Simulation summary

At the r²SCAN level, Mg3Pd4Al7 (space group C2/m) shows an occupation n_4d per Pd atom of 9.4, an E_F-referenced center of mass of the occupied Pd 4d partial DOS of -4.20 eV, an occupation n_3p per Al atom of 2.4 and an E_F-referenced center of mass of the occupied Al 3p partial DOS of -3.63 eV. At the r2SCAN+U level, AgCuFeF6 (space group C2/c) shows a density of states effective mass for electrons of 25 m0, a CB effective density of states at 300 K of 3.1e+21 cm^-3, an energy offset of the next same-spin conduction band of 0.00 eV, an effective mass of a hole (m*_h) of 14 m0, a density of states effective mass of holes of 14 m0 and an effective density of states in the valence band at 300 K of 1.3e+21 cm^-3. According to r²SCAN, La2Rh3Ir (space group R-3m) has a G-modulus of 51.1 GPa, a Young's modulus of 138 GPa, a Poisson coefficient of 0.35, a volumetric mass density of 11.5 g/cm3, a K of 156 GPa and a Ranganathan–Ostoja-Starzewski anisotropy index of 0.53. According to r²SCAN, Hf2CrPd (space group P4/mmm) has a magnitude of the Cr quadrupole coupling constant of 11.1 MHz, a max. NQR freq. (Cr) of 5.54 MHz, an EFG V_zz (Pd) of -7.97 ×10²¹ V/m², an EFG asymmetry (Pd) of 0.00, a magnitude of the Pd quadrupole coupling constant of 127 MHz and a max. NQR freq. (Pd) of 38.2 MHz. At the r²SCAN level, NaPtTeO6 (space group P-31c) shows a shortest Te–O distance of 1.95 Å, a shortest Pt–O distance of 1.98 Å and a shortest Na–O distance of 2.40 Å. At the r²SCAN level, Hf2PdSb (space group P21/m) shows a mean atoms-in-molecules (AIM) basin volume for Hf of 15.6 Å³, a mean atoms-in-molecules (AIM) basin volume for Pd of 24.1 Å³ and a mean atoms-in-molecules (AIM) basin volume for Sb of 27.5 Å³. According to r²SCAN, Rb2PdAuO4 (space group Amm2) has a m_h* along a of 0.53 m0, a hole effective mass along the b axis of 13 m0 and a hole effective mass along [001] of 26 m0. At the r²SCAN level, MgZr3N (space group Cmcm) shows a G-modulus of 66.0 GPa, a Young's modulus of 164 GPa, a Poisson coefficient of 0.24, a volumetric mass density of 5.55 g/cm3, a K of 103 GPa and a Ranganathan–Ostoja-Starzewski anisotropy index of 0.33.